First-principles data

Substitutional tin complexed with a chromium interstitial defect in silicon (Si) (charge +1, spin 5/2, about C2v symmetry) was studied in r²SCAN on HSE06 geometries, where its total spin population on the Cr atoms equals 3.77 electrons, its total spin population on the Si atoms equals 1.18 electrons and its total spin population on the Sn atoms equals 0.05 electrons. Within r²SCAN on HSE06 geometries, a chromium-on-germanium substitution in rutile germanium oxide (charge 0, spin 1, about D2h symmetry) is found to have a total spin population on the Cr atoms of 1.97 electrons, a total spin population on the Ge atoms of 0.04 electrons and a total spin population on the O atoms of -0.01 electrons.